Computed values

clean W(110) surface, inhibitor layer of thiophene (bound by thiophene → C4H4S*), 1.48 nm² cell, 0.7 molecules per nm² by r²SCAN+rVV10 => average carbon–tungsten distance for the bonds that attach the adsorbate to the surface 2.28 angstrom, average sulfur–tungsten distance for the bonds that attach the adsorbate to the surface 2.62 angstrom, mean Q_Bader of a molecule's largest adsorbed fragment -1.66 e, change in the cell's dipole moment from the uninhibited surface (positive if its positive end points outward) 0.39 e Å
Lu + Ir system (two neutral atoms in free space), lowest electronic state found, relative to the separate atoms by scalar-relativistic MP2 (remark: not checked against measurements; lacks spin-orbit coupling, which matters here; far from CCSD(T), as second order isn't enough) => two-body interaction energy at 1.6 Å separation 5.137 eV, two-body interaction energy at 1.8 Å separation -3.670 eV, two-body interaction energy at 2 Å separation -6.235 eV
reaction Mo(PhEt)2(g) + 32 N2O(g) → Mo(s) + 16 CO2(g) + 10 H2(g) + 32 N2(g), PhEt: ethylbenzene by ωB97M(2) with measured sublimation enthalpies (remark: the same calculation in ωB97M-V missed its lab check) => change in enthalpy on reaction, ΔH, at 298 K -94.04 eV
H* + Ta(CH₃)₃Cl₂* → HCl* + Ta(CH₃)₃Cl* on Si-terminated TaSi₂(101̄2) by optB88-vdW//rev-vdW-DF2 (remark: the same calculation in rev-vdW-DF2 missed its lab check) => ΔE‡ from the separately adsorbed reactants 1.35 eV
CCHCH₂CCCH₂CH₂CO* dissociation to CCHCHCCCH₂CH₂CO* + H* at the (211) surface of iridium by harmonic transition-state theory on rev-vdW-DF2 (remark: this method missed its lab check on barriers) => log10 of the forward rate constant in s⁻¹ at 200 °C 7.2, log10 of the forward rate constant in s⁻¹ at 300 °C 8.2, log10 of the forward rate constant in s⁻¹ at 400 °C 8.9, lg(k_rev/s⁻¹) at 300 °C, site-normalised, unit coverages 1.7
4-cation-layer α-Al₂O₃(101̄0) slab (corundum, R3̄c) in vacuum, indexed on a 4.8 × 4.8 × 13.0 Å cell, bare by r²SCAN+rVV10 (remark: not checked against measurements; the film left that phase as it relaxed, and what it became depends on the search) => ECN of cation layer 1 from each surface, averaged over the two sides 3.9, ECN of cation layer 2 from each surface, averaged over the two sides 4.7
gaseous WCl5(AsH3)⁻, triplet, anion of: (arsine)pentachlorotungsten by ωB97X-D3(BJ) => r(W-Cl) (center to ligand) 2.362 angstrom, distance between W and As 2.569 angstrom, smallest arsenic–tungsten–chlorine angle 83 degrees, largest ∠As–W–Cl 177 degrees, minimum bond angle θ(Cl–W–Cl) 89 degrees, maximum Cl–W–Cl valence angle 172 degrees
amorphous InGaZnO_x (In/Ga/Zn molar ratio 1/3/2), Ga atom (bonded to 4 O; 3.98 Å from the defect) at interstitial H (charge +1; as a hydroxyl; nearest metals Ga at 2.3 Å, Zn at 2.4 Å, Zn at 2.7 Å, Zn at 2.7 Å and Ga at 3.2 Å) by r2SCAN (remark: such values missed their lab check; a learned potential made the glass) => ⁷¹Ga C_Q 30.9 MHz, quadrupole asymmetry parameter η 0.56
amorphous porous organosilicate (SiCOH) with a 2:3 molar ratio of methyl groups to silicon (Si₂₇C₁₈O₄₅H₅₄ structural model), one He atom, at one cell's lowest site, centred 2.78 Å from the nearest atom of the undisturbed glass, closest contact He to H 2.80 Å by r²SCAN on r²SCAN+rVV10 geometries (remark: not checked against measurements; the glass is a bond-switching model) => insertion energy (from the gas phase, negative when bound) 0.00 eV
gas-phase reaction e + CoO → Co⁺ + O + 2e by r²SCAN-D4//ωB97X-D3(BJ) (remark: not checked against measurements) => thermodynamic threshold energy at 0 K 12.48 eV
V_O in a-In-Ga-Zn-O (In:Ga:Zn = 5:1:3), 168-atom sample no. 2 by DD-PBE0 (remark: a learned potential made the glass; not checked against measurements; the highest saddle's energy is only estimated; corrected for the glass's own relaxation) => macroscopic migration barrier, highest saddle on the easiest long-range path minus deepest-site energy, q = +2 1.29 eV
amorphous Ga-Zn oxide (Ga:Zn = 1:2), O atom (bonded to 1 Ga and 3 Zn; to 3 Zn without the defect; 3.99 Å from the defect) at an O vacancy holding one H (charge -1; as H on metal; the missing O was bonded to 1 Ga and 3 Zn; nearest metals Zn at 1.5 Å, Zn at 1.6 Å, Zn at 1.8 Å, Zn at 2.0 Å and Zn at 3.3 Å) by r2SCAN (remark: not checked against measurements; a learned potential made the glass; metals trap two of the electrons, and in HSE06 such forms are almost never as stable as charge +1; without the cell's charged background, about 0.2 eV higher per unit of positive charge; with the core hole its sign may differ) => ΔEB(O 1s, initial state) with respect to the pristine-film O average -0.19 eV, initial-state O 1s core-level binding energy shift relative to the same atom in the defect-free structure 0.46 eV
clean (100) surface of TiN, Cl atom (bonded to Si, and to Ti of the surface; Cl-Si 2.12 Å, Cl-surface Ti 2.77 Å) of intact adsorbed Si(nPr)Cl3, coverage 0.86 per nm² by r²SCAN ΔSCF on r²SCAN+rVV10 geometries (remark: its lab check passed, but had no case like this; at best metastable, as a reacted form is lower; a bond of the surface opens) => Cl 2p3/2 core-level binding energy (CLBE, Fermi-level reference, aligned to one measured peak) 200.55 eV
amorphous InGaZnO_x (In/Ga/Zn molar ratio 4/2/3), Zn atom (bonded to 4 O; 3.63 Å from the defect) at an O vacancy holding one H (charge +1; as H on metal; the missing O was bonded to 3 In and 1 Zn; nearest metals In at 2.1 Å, In at 2.3 Å, Zn at 2.3 Å, In at 2.4 Å and Zn at 3.2 Å) by LAK on r²SCAN geometries (remark: such values missed their lab check; a learned potential made the glass) => electric quadrupole interaction constant C_Q(⁶⁷Zn) 15.0 MHz
bare GaN(10-10), Si atom (in ClH2Si; bonded to 2 H and Cl, and to N of the surface) of reacted SiH2Cl2 (split into ClH2Si (on Ga and N) and Cl (on Ga)), coverage 1.01 per nm² by PBEsol ΔSCF on r²SCAN+rVV10 geometries (remark: its lab check passed, but had no case like this; other products may be lower) => Si 2p3/2 BE (vs. E_vac of the adsorbate-free surface, one-point calibration to experiment) 106.71 eV
gaseous HfI2, name: hafnium diiodide by CCSD(T)//ωB97X-D3(BJ) (remark: not checked against measurements) => vertical ionization energy 7.64 eV, adiabatic ionisation potential (AIP) 7.28 eV, adiabatic electron affinity (AEA) 1.53 eV
amorphous InGaZnO₄ with a low mass density of 4.75 g cm⁻³, O atom (bonded to 1 In, 1 Ga and 1 Zn; 2.91 Å from the defect) at interstitial H (charge -1; as a hydroxyl; nearest metals Zn at 2.4 Å, In at 2.5 Å, Zn at 2.5 Å, Zn at 2.9 Å and Ga at 3.1 Å) by r2SCAN (remark: not checked against measurements; a learned potential made the glass; metals trap two of the electrons, and in HSE06 such forms are almost never as stable as charge +1; without the cell's charged background, about 0.2 eV higher per unit of positive charge; with the core hole its sign may differ) => ΔEB(O 1s, initial state) with respect to the pristine-film O average -0.52 eV, initial-state O 1s core-level binding energy shift relative to the same atom in the defect-free structure 0.06 eV
a-In₂O₃, O atom (neighbours In at 2.07 Å (which has 5 O), In at 2.08 Å (6 O), In at 2.14 Å (6 O)), defect-free, quenched sample 2, 1 eV broadening, energy scale calibrated to ZnO's measured peak by r²SCAN with half a core hole (remark: not checked against measurements; a learned potential made the glass) => absolute height of the 1st of 2 peaks in the oxygen K-edge absorption spectrum 0.84 Mb, maximum cross-section σ_max of O K-edge absorption peak 2 of 2 1.22 Mb
La,Y-codoped polar orthorhombic (Pca2_1) Hf₀.₅Zr₀.₅O₂ with La on 3.12% and Y on 3.12% of the cation sites and compensating vacancies on 1.56% of the O sites, stress-free, one quasi-random Hf15Zr15LaYO63 cell by LDA (remark: not checked against measurements) => lattice parameter a 5.214 angstrom, b 5.013 angstrom, cell parameter c 5.046 angstrom
gas-phase ion-pair formation e⁻ + IrCp(CO)(SMe2) → IrCp(CO)⁻ + Me2S⁺ + e⁻ by PBE0-D3(BJ)//ωB97X-D3(BJ) (remark: not checked against measurements) => thermodynamic threshold energy at 0 K 9.08 eV
H-covered Si(001)-2×1, with one C atom in the nearest like top site that isn't bonded to the site, reaction H* + H* → H2(g) (recombinative desorption) at neighbouring atoms of two dimers in one row (Si-H and Si-H), 2.36 nm² cell by HSE06-D3(BJ)//r²SCAN+rVV10 (remark: r2SCAN+rVV10 missed its lab check on barriers) => E_act 2.33 eV, reverse barrier height with respect to the products in their adsorbed state 0.11 eV, Ea,overall incl. desorption (largest energy increase from any state to a later one) 2.33 eV
the gas-phase reaction AlH2(CH2CHCH2) → AlH(CH2CHCH2) + H by PBE0-D3(BJ) (remark: not checked against measurements) => molar enthalpy of reaction at 298 K 320.8 kJ mol⁻¹, ΔrS at 298 K, 1 bar 110 J/(mol K)
free-standing (110) slab of monoclinic (P21/c) HfO₂ with 8 cation layers, at -3% biaxial strain, bare by one-shot HSE06 on r²SCAN+rVV10 orbitals and geometries (remark: not checked against measurements; the k-mesh can miss a band edge) => electron affinity from the bulk CBM, averaged over both surfaces 0.98 eV
pyrrole adsorbed on Si(100)-(2×1), with one OH and one H on each dimer, and every OH on the same side of the row, coverage 0.85 per nm², intact by r²SCAN+rVV10 => surface distortion energy 0.12 eV, adsorbate deformation energy 0.01 eV, adsorbate-slab interaction energy, excluding deformation energies -0.75 eV, nonlocal dispersion component of E_ads -0.20 eV